Simulation summary

Ba2MgPoO6 in Fm-3m | r²SCAN shifted to the HSE06 gap | static refractive index n(0): 2.04 | optical permittivity ε_opt: 4.18 | n at 589 nm: 2.15 | direct absorption edge (α = 1 μm⁻¹): 2.52 eV | calculated offset of the absorption onset above the band gap: 0.50 eV | direct absorption edge (α = 10 μm⁻¹): 3.47 eV
K5NpO4(O2)2 in I-4 | r²SCAN shifted to the HSE06 gap | static refractive index n(0): 1.87 | optical permittivity ε_opt: 3.50 | n at 589 nm: 2.00 | double refraction at long wavelengths: 0.076 | Δn(589 nm): 0.281 | constringence: 4.2